DFT results

Within r2SCAN meta-GGA, CuRh2Zn [I-4m2] (on the lattice of IrRh2Zn) (remark: doubtful) is found to have a Drude plasma energy (mean over directions) of 3.527 eV and a Drude plasma energy (in the basal plane) of 3.803 eV.